DFT results

Crystal & Symmetry & System & Theory & Remark & Result & experiment \\
\hline
ordered In$_{0.4}$Al$_{0.6}$P & R3m & +1.5% isotropic strain within the (10$\bar{1}$0) plane & PBEsol & - & hole mass (harmonic mean over directions) 0.288 m_e; energy relative to the unstrained cell 4.534 meV/atom; mean in-plane stress, positive in tension 2.158 GPa & - \\
zirconium(IV) molybdate & C2/m & -0.8% [001] uniaxial strain & r²SCAN & - & hole mass (harmonic mean over directions) 2.235 m_e & - \\
ordered Hf$_{0.75}$Zr$_{0.25}$O$_2$ & I$\bar{4}$2m & +1% isotropic strain within the (001) plane & LAK & doubtful & hole mass (harmonic mean over directions) 1.513 m_e & - \\
IrSbP & P2$_1$/c & +1.6% (001) biaxial strain, out-of-plane dimension fixed & mBJ & - & hole mass (harmonic mean over directions) 0.312 m_e & - \\
SbGaF6 & R-3 & - & PBEsol & doubtful & hole mass (harmonic mean over directions) 2.278 m_e & - \\
elemental nitrogen & P6$_3$/mmc & - & HSE06+D3 & doubtful & hole mass (harmonic mean over directions) 3.267 m_e & - \\
BI3 & P63/m & - & r²SCAN & - & hole mass (harmonic mean over directions) 2.270 m_e & - \\
rhombohedral Bi2Te3 & R-3m & +2.4% uniaxial strain along [0001] & r²SCAN & - & hole mass (harmonic mean over directions) 0.256 m_e & unstrained Bi2Te3 (R-3m): hole mass 0.21 m_e (300 K) \\